DFT results

We ran r²SCAN on K on Ru's site in amorphous Ru70Ta30 (mean over sites) (remark: not checked against measurements; a learned potential made the glass; some hops differ from the host atom's; only 1 site gave a value; sites were chosen for an easy hop of the host's atom) and found that its solute–vacancy binding energy for an adjacent Ru vacancy (positive = attraction) is 2.85 eV.
We ran r²SCAN on Ga at an Ru site in a-Ru50Zr50 (mean over sites) (remark: not checked against measurements; a learned potential made the glass; some hops differ from the host atom's; sites were chosen for an easy hop of the host's atom) and found that its solute–vacancy binding energy for an adjacent Ru vacancy (positive = attraction) is -0.11 eV.
When Zr at an Ru site in a-Ru70Ta30 (mean over sites) is calculated with PBEsol on r2SCAN geometries (remark: not checked against measurements; a learned potential made the glass; some hops differ from the host atom's; only 2 sites gave a value; sites were chosen for an easy hop of the host's atom), the solute–vacancy binding energy for an adjacent Ru vacancy (positive = attraction) is 0.96 eV.
We ran RPBE on r2SCAN geometries on Zr at an Ru site in a-Ru50Zr50 (mean over sites) (remark: not checked against measurements; a learned potential made the glass; only 2 sites gave a value; sites were chosen for an easy hop of the host's atom) and found that its solute–vacancy binding energy for an adjacent Ru vacancy (positive = attraction) is -0.22 eV.